We ran HSE06 hybrid DFT on Cs3Gd4RbSe8 [R-3m, No. 166] and found that its calculated band gap Eg is 2.4 eV. When Sn4C2PSe [Amm2] is calculated with r2SCAN meta-GGA, the calculated band gap Eg is 0.0 eV. When AsBaF (001) [Cmcm, No. 63] (10.7-Å-thick slab) is calculated with HSE06 hybrid DFT, the calculated band gap Eg is 0.0 eV. When AuBaNiP (101) [P4/nmm, No. 129] (7.3-Å-thick slab) is calculated with HSE06 hybrid DFT, the calculated band gap Eg is 0.0 eV.